Simulation summary

[PBEsol] monoclinic Mg4ZnS4Te [Cm]: harmonic mean of the directional hole effective masses = 0.309 mₑ
[r²SCAN] orthorhombic YLuS3 [Cmcm]: harmonic mean of the directional hole effective masses = 0.624 mₑ
[TASK] orthorhombic ordered Cd0.8Hg0.2S [Imm2]: harmonic mean of the directional hole effective masses = 0.456 mₑ
[r2SCAN+SOC] trigonal KLi2AcBi2 [P-3m1]: harmonic mean of the directional hole effective masses = 0.155 mₑ